Relaxed structures from a DFT study of interstitial Ta at the 1/2⟨111⟩ edge dislocation in Ta (Im-3m)

They can include metastable forms and reference structures, such as a clean host or a free molecule. Learned potentials proposed many of the starting structures, and made any amorphous part.

The defect in the dipole's cell (Ta415), relaxed in PBEsol with the first 234 atoms held:
415
Lattice="32.7401 0 0 0.522 27.8847 -2.6796 0 0 8.0389" pbc="T T T"
Ta 11.855 17.828 -1.352
Ta 14.636 17.769 -1.359
Ta 6.124 22.392 -1.351
Ta 14.77 22.425 -1.352
Ta 9.01 22.459 -1.354
Ta 11.891 22.471 -1.352
Ta 6.016 26.922 -1.368
Ta 8.977 27.024 -1.365
Ta 6.289 17.736 -1.341
Ta 9.064 17.816 -1.35
Ta 11.919 27.045 -1.347
Ta 14.866 26.98 -1.337
Ta 6.184 5.792 -0.051
Ta 9.29 5.956 -0.074
Ta 5.526 10.532 -0.064
Ta 8.22 10.731 -0.057
Ta 3.452 1.175 -0.011
Ta 6.456 1.334 -0.024
Ta 15.372 1.312 -0.002
Ta 9.433 1.44 -0.022
Ta 12.394 1.43 0
Ta 24.4 5.441 -0.013
Ta 27.278 5.415 -0.011
Ta 30.16 5.448 -0.01
Ta 0.31 5.53 -0.017
Ta 21.514 5.519 -0.007
Ta 3.221 5.647 -0.031
Ta 18.609 5.633 0.006
Ta 15.654 5.775 0.022
Ta 24.496 10.09 -0.008
Ta 27.282 10.057 -0.012
Ta 30.071 10.093 -0.016
Ta 21.73 10.191 0.004
Ta 32.836 10.195 -0.029
Ta 2.827 10.346 -0.049
Ta 18.999 10.337 0.022
Ta 16.301 10.52 0.037
Ta 13.612 10.721 0.035
Ta 10.917 10.816 -0.008
Ta 5.425 15.317 -0.012
Ta 16.416 15.313 -0.011
Ta 8.166 15.443 -0.017
Ta 13.68 15.44 -0.005
Ta 10.923 15.487 -0.01
Ta 8.097 20.133 -0.005
Ta 13.757 20.134 -0.019
Ta 10.927 20.164 -0.012
Ta 8.014 24.724 -0.022
Ta 13.852 24.733 -0.004
Ta 10.933 24.766 -0.014
Ta 12.561 5.95 0.053
Ta 7.46 8.271 1.176
Ta 10.058 8.4 1.231
Ta 2.375 3.358 1.334
Ta 17.459 3.445 1.331
Ta 5.379 3.523 1.317
Ta 14.437 3.62 1.349
Ta 8.407 3.675 1.308
Ta 11.422 3.705 1.332
Ta 26.337 7.727 1.329
Ta 29.168 7.74 1.324
Ta 23.509 7.775 1.338
Ta 31.992 7.807 1.313
Ta 2.052 7.918 1.29
Ta 4.8 8.064 1.252
Ta 1.853 12.686 1.319
Ta 18.179 12.797 1.345
Ta 4.556 12.866 1.307
Ta 7.261 13.045 1.297
Ta 10 13.134 1.318
Ta 15.557 17.735 1.316
Ta 7.211 17.77 1.335
Ta 9.994 17.827 1.328
Ta 12.784 17.816 1.326
Ta 7.087 22.419 1.327
Ta 15.732 22.398 1.326
Ta 9.971 22.469 1.326
Ta 12.85 22.462 1.329
Ta 15.854 26.941 1.343
Ta 7.006 26.964 1.311
Ta 9.959 27.041 1.319
Ta 12.899 27.032 1.338
Ta 20.7 7.869 1.353
Ta 17.931 8 1.388
Ta 15.235 8.176 1.435
Ta 15.479 12.982 1.357
Ta 12.756 13.113 1.352
Ta 12.629 8.385 1.503
Ta 4.202 5.692 2.644
Ta 7.202 5.856 2.614
Ta 10.363 5.958 2.646
Ta 1.011 10.242 2.645
Ta 3.728 10.404 2.624
Ta 6.424 10.602 2.617
Ta 9.121 10.777 2.63
Ta 4.454 1.229 2.664
Ta 16.371 1.258 2.674
Ta 7.45 1.376 2.654
Ta 13.385 1.398 2.68
Ta 10.42 1.453 2.664
Ta 25.359 5.426 2.667
Ta 28.238 5.42 2.67
Ta 22.477 5.488 2.669
Ta 31.122 5.47 2.668
Ta 1.277 5.566 2.659
Ta 19.581 5.592 2.681
Ta 16.645 5.724 2.694
Ta 13.601 5.907 2.734
Ta 25.423 10.071 2.669
Ta 28.213 10.061 2.667
Ta 30.996 10.12 2.661
Ta 22.649 10.151 2.679
Ta 19.905 10.285 2.695
Ta 17.199 10.456 2.713
Ta 14.51 10.66 2.716
Ta 11.815 10.803 2.696
Ta 17.322 15.259 2.665
Ta 6.336 15.366 2.664
Ta 14.595 15.405 2.675
Ta 9.084 15.467 2.664
Ta 11.843 15.481 2.672
Ta 6.216 20.083 2.682
Ta 9.04 20.15 2.671
Ta 14.699 20.112 2.657
Ta 11.871 20.161 2.666
Ta 6.058 24.664 2.655
Ta 8.988 24.746 2.66
Ta 14.828 24.707 2.678
Ta 11.906 24.763 2.67
Ta 8.321 8.349 3.827
Ta 5.696 8.124 3.917
Ta 3.371 3.411 4.008
Ta 18.457 3.39 4.005
Ta 6.389 3.582 3.99
Ta 15.448 3.561 4.022
Ta 9.412 3.696 3.997
Ta 12.428 3.689 4.02
Ta 27.281 7.724 4.008
Ta 0.189 7.84 3.988
Ta 21.633 7.833 4.026
Ta 24.45 7.754 4.015
Ta 30.111 7.757 4.001
Ta 2.975 7.963 3.957
Ta 10.906 8.393 4.021
Ta 2.755 12.745 3.994
Ta 19.079 12.739 4.021
Ta 5.456 12.93 3.983
Ta 16.379 12.921 4.033
Ta 8.17 13.087 3.979
Ta 10.92 13.139 4.009
Ta 13.668 13.081 4.038
Ta 5.37 17.695 4.024
Ta 16.476 17.695 3.991
Ta 8.136 17.797 4.011
Ta 10.925 17.831 4.008
Ta 13.711 17.797 4.004
Ta 8.049 22.442 4.005
Ta 13.809 22.446 4.009
Ta 10.931 22.473 4.006
Ta 5.021 26.875 3.994
Ta 16.845 26.896 4.022
Ta 7.993 26.998 3.992
Ta 10.939 27.048 4.005
Ta 13.882 27.01 4.021
Ta 18.849 7.953 4.055
Ta 16.126 8.109 4.093
Ta 13.497 8.335 4.184
Ta 17.372 1.202 5.349
Ta 5.456 1.284 5.339
Ta 8.444 1.413 5.335
Ta 26.318 5.417 5.347
Ta 29.198 5.43 5.35
Ta 23.439 5.462 5.347
Ta 32.085 5.498 5.346
Ta 2.246 5.605 5.333
Ta 5.189 5.74 5.317
Ta 8.249 5.922 5.276
Ta 26.352 10.06 5.348
Ta 29.143 10.073 5.346
Ta 31.918 10.155 5.336
Ta 1.921 10.292 5.318
Ta 4.627 10.466 5.299
Ta 7.32 10.672 5.3
Ta 10.018 10.806 5.327
Ta 7.25 15.409 5.342
Ta 10.004 15.482 5.346
Ta 12.814 20.15 5.343
Ta 15.638 20.085 5.333
Ta 9.983 20.16 5.349
Ta 7.038 24.697 5.336
Ta 9.961 24.76 5.342
Ta 11.407 1.449 5.353
Ta 14.378 1.357 5.36
Ta 20.549 5.554 5.356
Ta 17.63 5.677 5.368
Ta 14.644 5.837 5.394
Ta 11.507 5.959 5.377
Ta 23.571 10.117 5.355
Ta 20.815 10.236 5.369
Ta 18.097 10.394 5.388
Ta 15.404 10.589 5.397
Ta 12.712 10.77 5.39
Ta 4.518 15.263 5.351
Ta 15.508 15.362 5.352
Ta 12.762 15.465 5.354
Ta 7.156 20.11 5.358
Ta 15.805 24.675 5.359
Ta 12.879 24.753 5.352
Ta 9.189 8.391 6.52
Ta 3.892 8.011 6.624
Ta 6.586 8.191 6.572
Ta 1.382 3.31 6.697
Ta 19.451 3.338 6.679
Ta 4.373 3.466 6.682
Ta 16.456 3.501 6.696
Ta 7.401 3.637 6.664
Ta 10.419 3.708 6.684
Ta 13.432 3.663 6.708
Ta 25.393 7.737 6.691
Ta 28.225 7.728 6.686
Ta 22.569 7.802 6.701
Ta 31.052 7.78 6.677
Ta 1.123 7.877 6.66
Ta 19.771 7.909 6.722
Ta 19.98 12.682 6.695
Ta 3.656 12.804 6.67
Ta 17.279 12.858 6.708
Ta 6.357 12.991 6.659
Ta 14.575 13.037 6.719
Ta 9.083 13.117 6.666
Ta 11.839 13.132 6.7
Ta 17.023 8.051 6.76
Ta 14.357 8.252 6.83
Ta 11.758 8.401 6.805
Ta 25.493 17.107 -1.356
Ta 28.199 17.099 -1.353
Ta 22.784 17.272 -1.358
Ta 20.089 17.465 -1.363
Ta 17.379 17.637 -1.364
Ta 26.8 26.454 -1.354
Ta 29.768 26.483 -1.357
Ta 32.768 26.625 -1.361
Ta 3.033 26.782 -1.365
Ta 30.887 17.213 -1.345
Ta 0.838 17.411 -1.336
Ta 3.55 17.587 -1.337
Ta 26.504 21.947 -1.265
Ta 23.426 22.047 -1.308
Ta 30.019 21.977 -1.308
Ta 20.499 22.209 -1.33
Ta 33.102 22.154 -1.325
Ta 3.26 22.286 -1.342
Ta 17.626 22.332 -1.346
Ta 23.81 26.544 -1.344
Ta 20.808 26.708 -1.336
Ta 17.825 26.858 -1.335
Ta 24.678 19.533 -0.084
Ta 27.273 0.837 -0.015
Ta 24.336 0.872 -0.022
Ta 30.217 0.898 -0.006
Ta 0.452 1.028 -0.004
Ta 21.368 0.999 -0.023
Ta 18.369 1.158 -0.011
Ta 24.548 14.803 -0.02
Ta 27.287 14.75 -0.012
Ta 30.026 14.801 -0.003
Ta 32.746 14.949 -0.006
Ta 21.83 14.95 -0.018
Ta 2.713 15.136 -0.011
Ta 19.125 15.134 -0.014
Ta 27.293 19.508 -0.014
Ta 32.546 19.748 0.006
Ta 22.04 19.753 -0.029
Ta 2.525 19.909 0.003
Ta 19.325 19.913 -0.026
Ta 5.297 20.042 0.001
Ta 16.556 20.044 -0.024
Ta 25.759 24.221 0.012
Ta 28.826 24.216 -0.035
Ta 22.7 24.35 0.014
Ta 31.89 24.336 -0.037
Ta 2.148 24.502 -0.031
Ta 19.708 24.516 0.009
Ta 5.096 24.633 -0.026
Ta 16.766 24.647 0.002
Ta 29.909 19.528 0.061
Ta 28.08 21.947 1.243
Ta 26.303 3.127 1.326
Ta 29.216 3.142 1.336
Ta 23.387 3.182 1.319
Ta 32.148 3.23 1.338
Ta 20.443 3.296 1.318
Ta 26.364 12.403 1.328
Ta 29.121 12.419 1.326
Ta 23.614 12.478 1.328
Ta 31.869 12.519 1.324
Ta 20.884 12.62 1.335
Ta 26.38 17.1 1.329
Ta 29.085 17.106 1.332
Ta 23.693 17.217 1.321
Ta 31.797 17.269 1.334
Ta 21.003 17.413 1.314
Ta 1.755 17.463 1.34
Ta 4.466 17.637 1.34
Ta 18.294 17.588 1.314
Ta 24.565 21.984 1.289
Ta 31.16 22.039 1.286
Ta 1.351 22.2 1.307
Ta 21.488 22.163 1.302
Ta 4.227 22.323 1.323
Ta 18.593 22.294 1.318
Ta 24.827 26.492 1.334
Ta 27.794 26.452 1.329
Ta 30.784 26.529 1.32
Ta 21.829 26.643 1.339
Ta 1.049 26.689 1.313
Ta 4.039 26.837 1.313
Ta 18.829 26.803 1.342
Ta 25.602 19.539 2.598
Ta 22.948 19.689 2.637
Ta 20.246 19.866 2.643
Ta 17.492 20.007 2.649
Ta 26.718 24.16 2.648
Ta 29.855 24.256 2.602
Ta 32.909 24.421 2.621
Ta 3.131 24.557 2.644
Ta 28.247 0.848 2.671
Ta 25.315 0.855 2.665
Ta 31.201 0.938 2.674
Ta 22.361 0.956 2.662
Ta 1.453 1.082 2.669
Ta 19.369 1.109 2.669
Ta 28.202 14.749 2.672
Ta 25.458 14.767 2.659
Ta 30.939 14.833 2.675
Ta 22.737 14.894 2.659
Ta 0.91 15.009 2.671
Ta 20.03 15.075 2.662
Ta 3.616 15.195 2.669
Ta 28.224 19.412 2.689
Ta 30.841 19.547 2.698
Ta 0.744 19.781 2.675
Ta 3.453 19.95 2.68
Ta 23.703 24.292 2.68
Ta 20.705 24.466 2.683
Ta 17.751 24.604 2.682
Ta 29.807 21.883 3.934
Ta 27.276 3.126 4.009
Ta 24.363 3.153 4
Ta 30.191 3.168 4.016
Ta 0.392 3.271 4.018
Ta 21.428 3.252 3.997
Ta 24.527 12.44 4.008
Ta 27.284 12.397 4.007
Ta 30.042 12.441 4.006
Ta 21.79 12.566 4.013
Ta 32.781 12.568 4.001
Ta 27.289 17.073 4.007
Ta 24.579 17.156 3.992
Ta 30 17.154 4.023
Ta 21.884 17.335 3.989
Ta 32.698 17.332 4.027
Ta 2.653 17.522 4.025
Ta 19.192 17.524 3.991
Ta 27.295 21.755 4.008
Ta 22.209 22.098 4.02
Ta 32.381 22.089 3.996
Ta 2.363 22.242 4.005
Ta 19.487 22.251 4.01
Ta 5.187 22.359 4.009
Ta 16.667 22.366 4.005
Ta 25.816 26.445 4.007
Ta 28.778 26.44 4.008
Ta 22.819 26.59 4.017
Ta 31.776 26.573 3.999
Ta 2.038 26.738 3.994
Ta 19.821 26.759 4.022
Ta 24.784 21.891 4.084
Ta 26.289 0.839 5.348
Ta 23.344 0.914 5.34
Ta 2.454 1.131 5.349
Ta 20.368 1.051 5.341
Ta 26.372 14.75 5.343
Ta 23.637 14.835 5.339
Ta 20.926 15.009 5.342
Ta 18.222 15.193 5.346
Ta 26.362 19.411 5.324
Ta 23.746 19.554 5.319
Ta 21.104 19.787 5.342
Ta 18.397 19.955 5.336
Ta 30.885 24.281 5.337
Ta 1.149 24.452 5.333
Ta 4.11 24.59 5.335
Ta 29.227 0.862 5.356
Ta 32.194 0.979 5.358
Ta 29.117 14.767 5.356
Ta 31.839 14.893 5.355
Ta 1.805 15.077 5.352
Ta 28.983 19.537 5.418
Ta 31.639 19.684 5.38
Ta 1.603 19.861 5.373
Ta 4.36 20.003 5.367
Ta 27.866 24.158 5.368
Ta 24.73 24.265 5.417
Ta 21.683 24.436 5.396
Ta 18.727 24.571 5.372
Ta 25.334 3.132 6.683
Ta 28.246 3.126 6.692
Ta 22.41 3.214 6.678
Ta 31.168 3.196 6.696
Ta 25.448 12.419 6.687
Ta 28.204 12.403 6.686
Ta 22.701 12.517 6.69
Ta 30.955 12.48 6.686
Ta 0.947 12.624 6.679

The defect in the dipole's cell (Ta415), relaxed in PBEsol with the first 234 atoms held:
415
Lattice="32.7401 0 0 0.522 27.8847 -2.6796 0 0 8.0389" pbc="T T T"
Ta 11.855 17.828 -1.352
Ta 14.636 17.769 -1.359
Ta 14.77 22.425 -1.352
Ta 9.01 22.459 -1.354
Ta 11.891 22.471 -1.352
Ta 6.016 26.922 -1.368
Ta 8.977 27.024 -1.365
Ta 6.289 17.736 -1.341
Ta 9.064 17.816 -1.35
Ta 11.919 27.045 -1.347
Ta 14.866 26.98 -1.337
Ta 6.184 5.792 -0.051
Ta 9.29 5.956 -0.074
Ta 5.526 10.532 -0.064
Ta 8.22 10.731 -0.057
Ta 18.372 1.148 -0.014
Ta 3.452 1.175 -0.011
Ta 6.456 1.334 -0.024
Ta 15.372 1.312 -0.002
Ta 9.433 1.44 -0.022
Ta 12.394 1.43 0
Ta 24.4 5.441 -0.013
Ta 27.278 5.415 -0.011
Ta 30.16 5.448 -0.01
Ta 0.31 5.53 -0.017
Ta 21.514 5.519 -0.007
Ta 3.221 5.647 -0.031
Ta 18.609 5.633 0.006
Ta 15.654 5.775 0.022
Ta 24.496 10.09 -0.008
Ta 27.282 10.057 -0.012
Ta 30.071 10.093 -0.016
Ta 21.73 10.191 0.004
Ta 32.836 10.195 -0.029
Ta 2.827 10.346 -0.049
Ta 18.999 10.337 0.022
Ta 16.301 10.52 0.037
Ta 13.612 10.721 0.035
Ta 10.917 10.816 -0.008
Ta 5.425 15.317 -0.012
Ta 16.416 15.313 -0.011
Ta 8.166 15.443 -0.017
Ta 13.68 15.44 -0.005
Ta 10.923 15.487 -0.01
Ta 8.097 20.133 -0.005
Ta 13.757 20.134 -0.019
Ta 16.574 20.053 -0.031
Ta 10.927 20.164 -0.012
Ta 16.786 24.638 0.001
Ta 8.014 24.724 -0.022
Ta 13.852 24.733 -0.004
Ta 10.933 24.766 -0.014
Ta 12.561 5.95 0.053
Ta 7.46 8.271 1.176
Ta 10.058 8.4 1.231
Ta 20.44 3.291 1.316
Ta 2.375 3.358 1.334
Ta 17.459 3.445 1.331
Ta 5.379 3.523 1.317
Ta 14.437 3.62 1.349
Ta 8.407 3.675 1.308
Ta 11.422 3.705 1.332
Ta 26.337 7.727 1.329
Ta 29.168 7.74 1.324
Ta 23.509 7.775 1.338
Ta 31.992 7.807 1.313
Ta 2.052 7.918 1.29
Ta 4.8 8.064 1.252
Ta 20.884 12.626 1.33
Ta 18.179 12.797 1.345
Ta 4.556 12.866 1.307
Ta 7.261 13.045 1.297
Ta 10 13.134 1.318
Ta 15.557 17.735 1.316
Ta 7.211 17.77 1.335
Ta 9.994 17.827 1.328
Ta 12.784 17.816 1.326
Ta 7.087 22.419 1.327
Ta 15.732 22.398 1.326
Ta 9.971 22.469 1.326
Ta 12.85 22.462 1.329
Ta 15.854 26.941 1.343
Ta 7.006 26.964 1.311
Ta 9.959 27.041 1.319
Ta 12.899 27.032 1.338
Ta 20.7 7.869 1.353
Ta 17.931 8 1.388
Ta 15.235 8.176 1.435
Ta 15.479 12.982 1.357
Ta 12.756 13.113 1.352
Ta 12.629 8.385 1.503
Ta 4.202 5.692 2.644
Ta 7.202 5.856 2.614
Ta 10.363 5.958 2.646
Ta 1.011 10.242 2.645
Ta 3.728 10.404 2.624
Ta 6.424 10.602 2.617
Ta 9.121 10.777 2.63
Ta 4.454 1.229 2.664
Ta 16.371 1.258 2.674
Ta 7.45 1.376 2.654
Ta 13.385 1.398 2.68
Ta 10.42 1.453 2.664
Ta 25.359 5.426 2.667
Ta 28.238 5.42 2.67
Ta 22.477 5.488 2.669
Ta 31.122 5.47 2.668
Ta 1.277 5.566 2.659
Ta 19.581 5.592 2.681
Ta 16.645 5.724 2.694
Ta 13.601 5.907 2.734
Ta 25.423 10.071 2.669
Ta 28.213 10.061 2.667
Ta 30.996 10.12 2.661
Ta 22.649 10.151 2.679
Ta 19.905 10.285 2.695
Ta 17.199 10.456 2.713
Ta 14.51 10.66 2.716
Ta 11.815 10.803 2.696
Ta 17.322 15.259 2.665
Ta 6.336 15.366 2.664
Ta 14.595 15.405 2.675
Ta 9.084 15.467 2.664
Ta 11.843 15.481 2.672
Ta 9.04 20.15 2.671
Ta 14.699 20.112 2.657
Ta 11.871 20.161 2.666
Ta 8.988 24.746 2.66
Ta 14.828 24.707 2.678
Ta 11.906 24.763 2.67
Ta 8.321 8.349 3.827
Ta 5.696 8.124 3.917
Ta 3.371 3.411 4.008
Ta 18.457 3.39 4.005
Ta 6.389 3.582 3.99
Ta 15.448 3.561 4.022
Ta 9.412 3.696 3.997
Ta 12.428 3.689 4.02
Ta 27.281 7.724 4.008
Ta 0.189 7.84 3.988
Ta 21.633 7.833 4.026
Ta 24.45 7.754 4.015
Ta 30.111 7.757 4.001
Ta 2.975 7.963 3.957
Ta 10.906 8.393 4.021
Ta 2.755 12.745 3.994
Ta 19.079 12.739 4.021
Ta 5.456 12.93 3.983
Ta 16.379 12.921 4.033
Ta 8.17 13.087 3.979
Ta 10.92 13.139 4.009
Ta 13.668 13.081 4.038
Ta 16.476 17.695 3.991
Ta 8.136 17.797 4.011
Ta 10.925 17.831 4.008
Ta 13.711 17.797 4.004
Ta 8.049 22.442 4.005
Ta 13.809 22.446 4.009
Ta 10.931 22.473 4.006
Ta 16.845 26.896 4.022
Ta 7.993 26.998 3.992
Ta 10.939 27.048 4.005
Ta 13.882 27.01 4.021
Ta 18.849 7.953 4.055
Ta 16.126 8.109 4.093
Ta 13.497 8.335 4.184
Ta 17.372 1.202 5.349
Ta 5.456 1.284 5.339
Ta 8.444 1.413 5.335
Ta 26.318 5.417 5.347
Ta 29.198 5.43 5.35
Ta 23.439 5.462 5.347
Ta 32.085 5.498 5.346
Ta 2.246 5.605 5.333
Ta 5.189 5.74 5.317
Ta 8.249 5.922 5.276
Ta 26.352 10.06 5.348
Ta 29.143 10.073 5.346
Ta 31.918 10.155 5.336
Ta 1.921 10.292 5.318
Ta 4.627 10.466 5.299
Ta 7.32 10.672 5.3
Ta 10.018 10.806 5.327
Ta 18.225 15.203 5.339
Ta 7.25 15.409 5.342
Ta 10.004 15.482 5.346
Ta 12.814 20.15 5.343
Ta 15.638 20.085 5.333
Ta 9.983 20.16 5.349
Ta 7.038 24.697 5.336
Ta 9.961 24.76 5.342
Ta 11.407 1.449 5.353
Ta 14.378 1.357 5.36
Ta 20.549 5.554 5.356
Ta 17.63 5.677 5.368
Ta 14.644 5.837 5.394
Ta 11.507 5.959 5.377
Ta 23.571 10.117 5.355
Ta 20.815 10.236 5.369
Ta 18.097 10.394 5.388
Ta 15.404 10.589 5.397
Ta 12.712 10.77 5.39
Ta 4.518 15.263 5.351
Ta 15.508 15.362 5.352
Ta 12.762 15.465 5.354
Ta 7.156 20.11 5.358
Ta 15.805 24.675 5.359
Ta 12.879 24.753 5.352
Ta 9.189 8.391 6.52
Ta 3.892 8.011 6.624
Ta 6.586 8.191 6.572
Ta 1.382 3.31 6.697
Ta 19.451 3.338 6.679
Ta 4.373 3.466 6.682
Ta 16.456 3.501 6.696
Ta 7.401 3.637 6.664
Ta 10.419 3.708 6.684
Ta 13.432 3.663 6.708
Ta 25.393 7.737 6.691
Ta 28.225 7.728 6.686
Ta 22.569 7.802 6.701
Ta 31.052 7.78 6.677
Ta 1.123 7.877 6.66
Ta 19.771 7.909 6.722
Ta 19.98 12.682 6.695
Ta 3.656 12.804 6.67
Ta 17.279 12.858 6.708
Ta 6.357 12.991 6.659
Ta 14.575 13.037 6.719
Ta 9.083 13.117 6.666
Ta 11.839 13.132 6.7
Ta 17.023 8.051 6.76
Ta 14.357 8.252 6.83
Ta 11.758 8.401 6.805
Ta 25.481 17.107 -1.366
Ta 22.78 17.266 -1.368
Ta 20.088 17.46 -1.37
Ta 17.379 17.638 -1.369
Ta 28.113 21.78 -1.367
Ta 30.639 21.976 -1.424
Ta 0.533 22.141 -1.367
Ta 3.302 22.283 -1.358
Ta 17.618 22.333 -1.356
Ta 6.144 22.39 -1.352
Ta 26.808 26.436 -1.355
Ta 23.828 26.526 -1.351
Ta 29.785 26.476 -1.356
Ta 32.788 26.628 -1.364
Ta 3.042 26.787 -1.366
Ta 28.195 17.085 -1.344
Ta 30.902 17.213 -1.339
Ta 0.856 17.398 -1.336
Ta 3.558 17.582 -1.338
Ta 25.585 21.807 -1.329
Ta 23.056 22.04 -1.291
Ta 20.401 22.199 -1.344
Ta 20.822 26.699 -1.341
Ta 17.831 26.856 -1.337
Ta 24.614 19.473 -0.055
Ta 27.272 0.837 -0.011
Ta 24.328 0.882 -0.017
Ta 30.219 0.894 -0.002
Ta 0.454 1.026 -0.005
Ta 21.364 0.998 -0.023
Ta 27.291 14.745 -0.012
Ta 24.549 14.794 -0.021
Ta 30.028 14.801 -0.005
Ta 21.827 14.944 -0.021
Ta 32.741 14.954 -0.008
Ta 2.707 15.137 -0.01
Ta 19.124 15.132 -0.017
Ta 27.237 19.436 0.001
Ta 21.988 19.705 -0.02
Ta 32.538 19.747 0.01
Ta 2.521 19.91 0.007
Ta 19.309 19.901 -0.021
Ta 5.294 20.041 0.002
Ta 25.804 24.192 0.018
Ta 28.9 24.185 0.005
Ta 31.896 24.337 -0.029
Ta 2.149 24.5 -0.03
Ta 19.713 24.526 0.022
Ta 5.095 24.63 -0.027
Ta 29.868 19.597 0.051
Ta 22.694 24.384 0.055
Ta 26.305 3.122 1.325
Ta 29.221 3.144 1.333
Ta 23.386 3.179 1.319
Ta 32.151 3.233 1.336
Ta 26.367 12.404 1.327
Ta 29.123 12.421 1.326
Ta 23.615 12.475 1.328
Ta 31.868 12.522 1.323
Ta 1.852 12.681 1.314
Ta 26.4 17.088 1.322
Ta 29.098 17.129 1.327
Ta 23.69 17.202 1.324
Ta 31.782 17.28 1.334
Ta 20.988 17.398 1.317
Ta 1.741 17.471 1.34
Ta 4.462 17.638 1.339
Ta 18.286 17.583 1.313
Ta 1.338 22.197 1.341
Ta 4.224 22.322 1.331
Ta 18.591 22.293 1.339
Ta 24.817 26.5 1.326
Ta 27.803 26.465 1.313
Ta 30.776 26.526 1.318
Ta 21.81 26.65 1.34
Ta 1.037 26.677 1.314
Ta 4.036 26.833 1.312
Ta 18.821 26.805 1.342
Ta 24.468 21.994 1.385
Ta 27.552 21.97 1.406
Ta 31.085 22.038 1.351
Ta 21.485 22.151 1.37
Ta 25.54 19.518 2.603
Ta 22.911 19.659 2.628
Ta 29.866 24.254 2.643
Ta 32.903 24.389 2.64
Ta 3.142 24.548 2.646
Ta 22.362 0.947 2.652
Ta 25.317 0.85 2.659
Ta 28.258 0.853 2.664
Ta 31.212 0.939 2.674
Ta 1.455 1.079 2.672
Ta 19.372 1.1 2.663
Ta 25.461 14.773 2.662
Ta 28.203 14.759 2.67
Ta 30.936 14.846 2.674
Ta 22.735 14.892 2.659
Ta 0.909 15.01 2.669
Ta 20.027 15.072 2.662
Ta 3.616 15.196 2.667
Ta 28.157 19.52 2.706
Ta 30.79 19.592 2.72
Ta 0.71 19.805 2.677
Ta 20.234 19.862 2.657
Ta 3.449 19.954 2.678
Ta 17.485 20.006 2.654
Ta 6.233 20.076 2.677
Ta 26.801 24.246 2.667
Ta 23.732 24.299 2.689
Ta 20.713 24.455 2.692
Ta 17.751 24.604 2.685
Ta 6.077 24.67 2.654
Ta 25.97 21.984 3.924
Ta 29.114 21.964 3.934
Ta 27.274 3.125 4.008
Ta 24.36 3.157 3.999
Ta 30.192 3.165 4.017
Ta 0.394 3.272 4.017
Ta 21.428 3.251 3.995
Ta 24.529 12.443 4.007
Ta 27.284 12.399 4.006
Ta 30.039 12.445 4.005
Ta 21.791 12.568 4.01
Ta 32.78 12.569 3.999
Ta 27.28 17.089 4.007
Ta 24.586 17.159 4.005
Ta 29.988 17.154 4.008
Ta 21.902 17.342 3.997
Ta 32.696 17.336 4.013
Ta 2.658 17.524 4.016
Ta 19.2 17.532 3.992
Ta 5.381 17.686 4.016
Ta 22.516 22.101 3.988
Ta 32.146 22.093 3.962
Ta 2.318 22.242 3.988
Ta 19.564 22.251 3.993
Ta 5.188 22.358 4.002
Ta 16.68 22.368 3.999
Ta 25.816 26.479 4.017
Ta 28.799 26.47 4.005
Ta 22.837 26.582 4.015
Ta 31.8 26.584 3.993
Ta 2.055 26.739 3.99
Ta 19.834 26.746 4.018
Ta 5.036 26.884 3.989
Ta 26.294 0.842 5.344
Ta 23.349 0.915 5.339
Ta 29.234 0.875 5.35
Ta 32.201 0.985 5.35
Ta 2.458 1.134 5.344
Ta 20.371 1.052 5.344
Ta 26.373 14.75 5.341
Ta 23.642 14.839 5.337
Ta 20.931 15.014 5.338
Ta 1.811 15.072 5.347
Ta 26.471 19.47 5.301
Ta 23.828 19.636 5.295
Ta 21.15 19.806 5.325
Ta 18.416 19.963 5.326
Ta 24.706 24.227 5.333
Ta 27.772 24.169 5.323
Ta 30.911 24.322 5.275
Ta 1.175 24.467 5.305
Ta 4.117 24.597 5.324
Ta 29.118 14.769 5.352
Ta 31.845 14.888 5.352
Ta 29.095 19.435 5.386
Ta 31.714 19.634 5.362
Ta 1.642 19.842 5.352
Ta 4.377 19.996 5.355
Ta 21.716 24.401 5.362
Ta 18.738 24.561 5.363
Ta 25.336 3.137 6.681
Ta 28.248 3.135 6.691
Ta 22.409 3.211 6.675
Ta 31.169 3.197 6.696
Ta 25.445 12.416 6.687
Ta 28.206 12.403 6.685
Ta 22.699 12.516 6.689
Ta 30.958 12.476 6.683
Ta 0.948 12.623 6.676
